First-principles data

At the DD-PBE0 on HSE06 geometries level, the (Cᵢ–Hᵢ) defect complex in Si (elemental silicon) (charge 0, spin 1/2, about C1 symmetry, nucleus: C with 1 H at 1.10 Å and 3 Si at 1.84 to 1.91 Å, part of the defect, 1.84 Å from the atom with the most spin) shows a local spin population from Voronoi analysis of 0.016 electrons.